Computed values

At the MS-PBEl level, NbVAl (Imma) shows a calculated energy gap of 0.00 eV.
According to HSE12s, LaYSeS (Cm) has a calculated energy gap of 0.00 eV.
At the DD-r2SCANH+SOC level, RbKSr2Sb2 (P4mm) shows a calculated energy gap of 2.30 eV.
At the HSE06 hybrid DFT level, TaPtAl (Imma) shows a calculated energy gap of 0.00 eV.